crystal  symmetry  functional  result
C$_{16}$H$_{26}$Cl$_2$N$_4$O$_4$Pt  P$\bar{1}$, no. 2  r²SCAN+rVV10  electrons per atom (filled shells, C 2p) 2.9; band centre from the valence band top (filled shells, C 2p) -4.82 eV; electrons per atom (filled shells, O 2p) 4.5; band centre from the valence band top (filled shells, O 2p) -4.48 eV; electrons per atom (filled shells, Cl 3p) 5.4; band centre from the valence band top (filled shells, Cl 3p) -2.38 eV
La3Al2Si2  C2/m  r2SCAN meta-GGA  electrons per atom (filled shells, Si 3p) 2.8; band centre from the Fermi level (filled shells, Si 3p) -2.53 eV
La2Rh3Bi5  Cmc21  r²SCAN+rVV10  electrons per atom (filled shells, Bi 6s) 1.7; band centre from the Fermi level (filled shells, Bi 6s) -11.40 eV; electrons per atom (filled shells, Bi 6p) 3.1; band centre from the Fermi level (filled shells, Bi 6p) -3.49 eV
Ni$_2$CoPdTe$_6$  R3, no. 146  r2SCAN meta-GGA  electrons per atom (filled shells, Te 5s) 1.9; band centre from the Fermi level (filled shells, Te 5s) -11.84 eV; electrons per atom (filled shells, Te 5p) 4.2; band centre from the Fermi level (filled shells, Te 5p) -3.65 eV
Mg$_8$AgAu$_2$  C2/m, no. 12  r2SCAN meta-GGA  electrons per atom (filled shells, Ag 4d) 9.9; band centre from the Fermi level (filled shells, Ag 4d) -5.15 eV; electrons per atom (filled shells, Au 5d) 9.8; band centre from the Fermi level (filled shells, Au 5d) -5.40 eV
Zr$_4$ZnC$_2$S  P$\bar{6}$m2, no. 187  r2SCAN meta-GGA  electrons per atom (filled shells, S 3p) 4.6; band centre from the Fermi level (filled shells, S 3p) -5.00 eV
NbFeNiAl  F-43m  r2SCAN meta-GGA  electrons per atom (filled shells, Al 3p) 2.5; band centre from the Fermi level (filled shells, Al 3p) -3.40 eV
Hf$_3$CTe  Cmcm, no. 63  r2SCAN meta-GGA  electrons per atom (filled shells, Hf 5d) 3.1; band centre from the Fermi level (filled shells, Hf 5d) -2.94 eV; electrons per atom (filled shells, C 2p) 3.3; band centre from the Fermi level (filled shells, C 2p) -3.92 eV; electrons per atom (filled shells, Te 5s) 1.6; band centre from the Fermi level (filled shells, Te 5s) -13.57 eV
Y$_3$O$_2$N  Pnma, no. 62  r2SCAN meta-GGA  electrons per atom (filled shells, Y 4d) 1.7; band centre from the Fermi level (filled shells, Y 4d) -4.07 eV; electrons per atom (filled shells, O 2p) 4.9; band centre from the Fermi level (filled shells, O 2p) -6.66 eV; electrons per atom (filled shells, N 2p) 4.1; band centre from the Fermi level (filled shells, N 2p) -4.34 eV
Ca$_2$Rh$_3$Bi  R$\bar{3}$m, no. 166  r2SCAN meta-GGA  electrons per atom (filled shells, Rh 4d) 8.6; band centre from the Fermi level (filled shells, Rh 4d) -1.98 eV; electrons per atom (filled shells, Bi 6s) 1.6; band centre from the Fermi level (filled shells, Bi 6s) -12.03 eV; electrons per atom (filled shells, Bi 6p) 3.6; band centre from the Fermi level (filled shells, Bi 6p) -3.96 eV
Nb$_2$N (diniobium nitride)  Pnnm, no. 58  r2SCAN meta-GGA  electrons per atom (filled shells, Nb 4d) 3.9; band centre from the Fermi level (filled shells, Nb 4d) -2.90 eV; electrons per atom (filled shells, N 2p) 4.0; band centre from the Fermi level (filled shells, N 2p) -6.15 eV
BaMgMnTe$_3$  Cmcm, no. 63  r²SCAN+rVV10  electrons per atom (filled shells, Te 5p) 5.2; band centre from the valence band top (filled shells, Te 5p) -1.93 eV
La2Zn2Al  C2/m  r2SCAN meta-GGA  electrons per atom (filled shells, La 5d) 2.5; band centre from the Fermi level (filled shells, La 5d) -1.60 eV; electrons per atom (filled shells, La 4f) 0.1; band centre from the Fermi level (filled shells, La 4f) -1.09 eV; electrons per atom (filled shells, Zn 3d) 9.9; band centre from the Fermi level (filled shells, Zn 3d) -7.21 eV
C8H24Ge2InP  P-1  r²SCAN+rVV10  electrons per atom (filled shells, In 5s) 1.0; band centre from the valence band top (filled shells, In 5s) -4.46 eV; electrons per atom (filled shells, In 5p) 1.5; electrons per atom (filled shells, Ge 4s) 1.1; band centre from the valence band top (filled shells, Ge 4s) -8.75 eV; electrons per atom (filled shells, Ge 4p) 2.1
RbLaHgSe3  Cmcm  r²SCAN+rVV10  electrons per atom (filled shells, Rb 4p) 6.0; band centre from the valence band top (filled shells, Rb 4p) -10.31 eV; electrons per atom (filled shells, La 5d) 1.8; electrons per atom (filled shells, La 4f) 0.2; band centre from the valence band top (filled shells, La 4f) -0.75 eV; electrons per atom (filled shells, Hg 5d) 9.9
Li3NiCo2O6  C2/m  r²SCAN+U  electrons per atom (filled shells, Ni 3d) 8.1; band centre from the valence band top (filled shells, Ni 3d) -3.75 eV; electrons per atom (filled shells, Co 3d) 7.2; band centre from the valence band top (filled shells, Co 3d) -2.34 eV; electrons per atom (filled shells, O 2p) 5.1; band centre from the valence band top (filled shells, O 2p) -3.62 eV